First-principles data

## Chevrel-phase Mo3Te4, r2SCAN-relaxed structure
PBEsol results
product ρλ of resistivity and mean free path (constant mean free path, along a): 78.6 ×10⁻¹⁶ Ω m²
product ρλ of resistivity and mean free path (constant mean free path, along c): 140 ×10⁻¹⁶ Ω m²
product ρλ of resistivity and mean free path (constant mean free path, from the conductivity's mean over directions): 92.1 ×10⁻¹⁶ Ω m²